Simulation summary

vacuum-separated Hf0.5Zr0.5O2 (011) slab containing 8 cation planes and constructed from the non-centrosymmetric orthorhombic structure (space group Pca2_1), bare faces, alternately stacked Hf and Zr planes, polar direction parallel to c / one-shot HSE06 on r²SCAN+rVV10 orbitals and geometries (remark: not checked against measurements; includes the effect of the field from its faces' net charge; it may have no barrier to the lower form; only metastable) / surface excess energy per unit area relative to the parent crystal, averaged over both sides: 1.636 J/m² / energy with respect to the bulk monoclinic (P21/c) phase: 544.4 meV per cation
amorphous In-Ga-Zn-O (In:Ga:Zn = 1:3:2), O atom (bonded to 1 In, 1 Ga and 2 Zn at 1.91 to 2.16 Å), melt-quench model no. 8, without defects / r²SCAN with semicore states (remark: such values missed their lab check; a learned potential made the glass) / NQCC C_Q for ¹⁷O: 3.43 MHz
diamond(111) bearing one H atom on each of its top C atoms, etch step F2(g) → 2 F (near the surface, with no covalent bond to it), with none of the surface's bonds parted, where those two aren't free atoms, but lie 2.0 Å apart as the molecule's anion (the first reaction of F2 near the C-C back bond of (*C)3CH), supercell cross-section 0.88 nm² / r²SCAN+rVV10 (remark: a state is metallic, and so sensitive to the k-mesh; the gas has taken charge in one state, which semilocal DFT tends to put too low; charges from the smooth valence density) / total Bader charge of the gas-derived atoms in the adsorbed product state: -0.92 e
hydroxylated anatase TiO2(001) surface (4.7 terminal OH/nm²), surface O atom (bonded to Ti, and to Ti of the adsorbate; accepting an H bond from O; 0.1 Å below the adsorbate-free surface's top heavy atom; one of 2 alike) beside the adsorbed product of the step O-H* + O-Ti(NEtMe)3* → (O)2Ti(NEtMe)2* + HNEtMe (earlier: Ti(NEtMe)4 binds at O-H and loses NEtMe as HNEtMe), areal coverage of 0.78 per square nanometer / HSE06 ΔSCF on r²SCAN+rVV10 geometries (remark: its lab check passed, but had no case like this; the real surface's full reconstruction is left out; the product may have lower forms) / O 1s binding energy (referenced to the vacuum level of the adsorbate-free surface, calibrated to one measured line): 535.81 eV / O 1s CLS relative to the substrate component: 0.05 eV
fluorinated rutile GeO2(110), with 5.6 terminal F and 5.6 bridging F per nm², after adsorbing 1.9 HF per nm², removal of one surface atom as GeF4(g), 1.07 nm² cell / HSE06//r²SCAN+rVV10 (remark: not checked against measurements; an upper bound; sensitive to the slab's thickness) / ΔE_removal at the most favorable site found, with any ligands drawn from the surface: 1.58 eV
the reaction SiH3CH3* → SiH2CH3* + H* on Si-terminated tetragonal MoSi2(112) precovered with 5.6 I per nm², 1.24 nm² cell / optB88-vdW//rev-vdW-DF2 (remark: the same calculation in rev-vdW-DF2 missed its lab check on clean surfaces' barriers; the barrier may be far too high, as the path may not begin at the reactant's lowest pose; the surface itself rearranges; the layer rearranges into a higher form than its reference, and a lower one may exist; the search may have missed a lower arrangement of the layer) / ETS − E(gas-phase reactant): 0.78 eV
amorphous SiO2 with a surface OH density of 4.1 nm⁻², band of the wag of CH2 bonded to C and N (mixed with the umbrella of CH3 bonded to C; twist of CH2 bonded to C and N; one mode per cell) at the reacting site after the step O-H* + (O)2Hf(NEtMe)2* → (O)3Hf(NEtMe)* + HNEtMe (earlier: Hf(NEtMe)4 binds at O-H and loses NEtMe as HNEtMe, then the grafted group loses NEtMe as HNEtMe to another O-H), supercell cross-section 1.5 nm² / rev-vdW-DF2 (remark: not checked against measurements; one small patch, and a learned potential made the glass; the product may have lower forms) / absolute IR intensity A per cell (E-field perpendicular to the surface): 13 km/mol
HBr adsorbed on a bare GaP(110) slab, coverage 0.80 per nm², reacted: split into Br (on Ga) and H (on P), 1 Br-H bond opened / ωB97M-V//r²SCAN+rVV10 (remark: the same calculation in r2SCAN+rVV10 missed its lab check; other products may be lower) / reactive adsorption energy from the gas (negative if exothermic): -1.74 eV
zircon-type hafnium orthosilicate, (P(Si)–H(i)) defect complex, charge -2, atom: P with 3 O at 1.57 to 1.60 Å and 1 Si at 2.30 Å, part of the defect / r²SCAN / net Bader charge on P in the ground state: 2.28 e
clean surface of Al2O3 in the amorphous phase, C atom (bonded to O and 2 C) of intact adsorbed acetylacetone (enol), areal coverage of 0.90 per square nanometer / HSE06 ΔSCF on r²SCAN+rVV10 geometries (remark: one small patch, and a learned potential made the glass; at best metastable, as a reacted form is lower) / C 1s binding energy (referenced to the vacuum level of the adsorbate-free surface, calibrated to one measured line): 292.38 eV
bixbyite indium sesquioxide in #206, Ag(In) center, charge +1, spin 1/2, on the In site with 6 O at a mean 2.18 Å, about Ci symmetry, nucleus: In with 6 O at 2.11 to 2.22 Å, 3.84 Å from the atom with the most spin, mean of 2 alike / HSE (remark: the isotropic part lacks core polarization) / ¹¹⁵In hyperfine A-tensor eigenvalue with the smallest absolute value: -6.80 MHz / indium-115 hyperfine tensor eigenvalue with the second-largest absolute value: -8.69 MHz / A(¹¹⁵In) principal value (largest in magnitude): -8.85 MHz
gaseous SbPhCl2, name: dichloro(phenyl)antimony / binary-encounter-Bethe (BEB) theory on Hartree-Fock orbitals with an ωB97M-V threshold (remark: this method missed its lab check) / maximum total EI cross section: 22.2 Å²
tellurantimony (antimony tritelluride), Au(i) center / r²SCAN+rVV10 / closest gold–antimony distance, charge state -1: 2.60 angstrom
single He atom inserted into amorphous Ti37Al27C36, in one cell, at the most stable site, with nearby atoms Ti 1.99, C 2.57, C 2.63 Å away, without zero-point energy / r²SCAN (remark: not checked against measurements; a site's energy may be too low, if the glass itself settled; a cell of the glass isn't fully settled; a most stable site has a host atom moved to another place, and a lower one may have been missed; a learned potential made the glass) / dissolution energy at the most stable site per atom, from He gas: 1.34 eV
In-Ga-O in the amorphous phase (In:Ga at. ratio 1:5), O atom (bonded to 1 In and 2 Ga; to 3 Ga without the defect; 2.69 Å from the defect) at an O vacancy holding one H (charge -1; as H on metal; the missing O was bonded to 1 In and 2 Ga; nearest metals In at 1.9 Å, Ga at 2.0 Å, Ga at 2.8 Å, Ga at 3.5 Å and Ga at 3.6 Å) / HSE06 on r²SCAN geometries (remark: such values missed their lab check; a learned potential made the glass; it may ionize in a larger cell; metals trap two of the electrons, and in HSE06 such forms are almost never as stable as charge +1; the sign means little, as η is near 1) / NQCC C_Q for ¹⁷O: 5.53 MHz
Ruddlesden-Popper Sr4Ti3O10 with 2 Sr replaced by Pb per 2 formula units, most stable ordering found, relaxed to zero stress, space group P1, a ≤ b in the undistorted Ruddlesden-Popper cell, single domain at 0 K, clamped lattice / GGA-PBEsol (remark: the same calculation in r2SCAN+rVV10 missed its lab check; a very soft mode makes the permittivity uncertain along one axis; functionals disagree on whether it's polar; the cell is polar, so this may be a frozen ferroelectric's response) / isotropic average of the static dielectric tensor: 252 / static κ along the a axis: 408 / εb(0): 263 / c-axis static dielectric constant: 86.0
V_O–N pair near the amorphous HfO2/1L WS2 heterointerface, at a depth of 1.1 Å in amorphous HfO2 from interface 1 / HSE06+D3(BJ) (remark: one site in one model; a metastable level; this method missed its lab check) / E(+1/0) − Ev, 1L-WS2: 1.79 eV / E(0/-1) − Ev, 1L-WS2: 1.51 eV
amorphous In-Ga-Zn oxide (In:Ga:Zn = 10:1:1), O atom (bonded to 3 In; 3.89 Å from the defect) at interstitial H (charge -1; as a hydroxyl; nearest metals In at 2.5 Å, In at 2.7 Å, In at 2.8 Å, Ga at 2.8 Å and Ga at 2.9 Å) / HSE06 on r²SCAN geometries (remark: such values missed their lab check; a learned potential made the glass; it may ionize in a larger cell; metals trap two of the electrons, and in HSE06 such forms are almost never as stable as charge +1) / NQCC C_Q for ¹⁷O: 4.30 MHz
additional La atom in carbon-doped oxide (SiCOH) with one methyl per Si atom, net charge +1, mean of the cells / DD-PBE0 on r²SCAN geometries (remark: not checked against measurements; the glass is a bond-switching model; a saddle is unconfirmed; a lower path may be missing) / Em (10 Å, from lowest-energy site): 3.60 eV
nonpolar orthorhombic Pbcn polymorph of HfO2 at an Eu cation fraction of 6.25% and a compensating O-vacancy site fraction of 1.56%, σ = 0, single SQS configuration, Hf30Eu2O63 / r²SCAN+rVV10 / average Bader charge of Eu: 2.22 e / average Bader charge of Hf: 2.73 e / average Bader charge of O: -1.37 e
short-circuited TiN(111)/ZrO2(001)/TiN(111) capacitor with a polar Pca2_1 film and Ti-terminated electrodes, 8 cation planes thick, rock-salt TiN strained to fit the film, abrupt single-domain model, polarization counted from cubic fluorite, with 1/2 O removed and 1/2 N added for each outermost cation at its top interface, at the bottom electrode / r²SCAN+rVV10 (remark: this method missed its lab check; a band edge is near the Fermi level in r2SCAN+rVV10, so carriers may spill into the film; electrons in the film probably pin an interface's barrier; includes any change in the interface's bonding) / change in electron barrier height on polarisation reversal (pointing away from the electrode minus towards it): 0.61 eV
In-Zn-O in the amorphous phase (In:Zn at. ratio 2:1), In atom (with a share of the trapped electrons; neighbours O at 2.13, 2.27, 2.28, 2.34 and 2.43 Å; nearest metal In at 2.88 Å; 1.66 Å from the defect) at an O vacancy (charge 0; the missing O was bonded to 3 In; nearest metals In at 1.3 Å, In at 1.7 Å, In at 3.4 Å, Zn at 3.5 Å and In at 3.5 Å) / LAK ΔSCF on r²SCAN geometries (remark: not checked against measurements; a learned potential made the glass; the structure isn't a minimum in HSE06; it may ionize in a larger cell; includes a lasting rearrangement of the glass) / core-electron binding energy shift ΔCEBE of In 3d from the In mean in the defect-free film: -0.62 eV
reaction HI* → H* + I* on Ru(0001) precovered with 3.1 Me-amd per nm², 1.59 nm² cell, Me-amd: N,N'-dimethylacetamidinate / optB88-vdW//rev-vdW-DF2 (remark: not checked against measurements) / ΔEr (each adsorbed species calculated separately): -2.19 eV
wurtzite AlN (0001) slab model (space group P63mc, 7 cation layers, no substrate), 2×2 cell, 3 pairs of OH⁻ (+ face) and H⁺ (− face), 1 Al → Y per 33 Å² cell, dopants mid-film in the middle layers / PBEsol on r²SCAN+rVV10 geometries (remark: not checked against measurements) / solution energy (taking up rock-salt YN and giving off wurtzite AlN): 2.458 eV per Y